| crystal | symmetry | functional | result |
|---|---|---|---|
| tetragonal Cd1 Dy2 Pd2 | P4/mbm | r²SCAN | density of states at the Fermi energy 0.66 per eV per atom |
| rhombohedral Bi2 Li4 Sr1 | R3̄m | r²SCAN shifted to the HSE06 gap+SOC | long-wavelength refractive index 3.20; high-frequency dielectric constant ε∞ 10.2; refractive index at 589 nm 4.36; long-wavelength birefringence 0.115; birefringence at 589 nm 0.005; absorption threshold for vertical transitions at α = 1 μm⁻¹ 1.00 eV |
| trigonal Fe8 Mo3 Ti1 | P3m1 | r²SCAN | elastic constant C11 328 GPa; elastic constant C12 109 GPa; elastic constant C13 106 GPa; elastic constant C33 343 GPa; elastic constant C44 93.3 GPa; elastic constant C14 4.1 GPa |
| orthorhombic O11 P4 Sn1 | Cmce | r²SCAN | volume 15.5 Å^3/atom |
| orthorhombic F1 Li2 N2 Ta1 | Pmmn | r²SCAN+SOC | energy separation of the spin-split valence bands 0.00 meV; VB spin-splitting coefficient α 0.00 eV Å; conduction band spin-splitting energy 0.00 meV; CB spin-splitting coefficient α 0.00 eV Å |
| monoclinic Ga2 Ge1 Se6 | C2/c | r²SCAN+rVV10 shifted to the HSE06 gap | long-wavelength refractive index 2.51; high-frequency dielectric constant ε∞ 6.28; refractive index at 589 nm 2.74; long-wavelength birefringence 0.274; birefringence at 589 nm 0.353; absorption threshold for vertical transitions at α = 1 μm⁻¹ 2.43 eV |
| SrCd2Sb2 | P-3m1 | HSE | calculated lowest direct bandgap 0.68 eV; calculated E_gap with SO coupling 0.40 eV; calculated direct band gap with SOC 0.44 eV |
| orthorhombic Bi1 Ca1 N1 O5 | Imm2 | r²SCAN+rVV10 | volume 14.5 Å^3/atom |
| trigonal Ir2 La6 Pt1 | P3̄1m | r²SCAN | elastic constant C11 79.3 GPa; elastic constant C12 45.5 GPa; elastic constant C13 41.0 GPa; elastic constant C33 69.7 GPa; elastic constant C44 16.3 GPa; elastic constant C15 -1.7 GPa |
| orthorhombic Al1 Mn3 | Pmmm | r²SCAN | mean Mn Bader volume 14.4 Å³; mean Al Bader volume 12.5 Å³ |
| orthorhombic Cl1 I2 Pu1 | Immm | HSE | calculated bandgap energy 2.52 eV |
| Pt2MnIn | I4/mmm | r²SCAN | formation energy from the elements -0.64 eV per atom |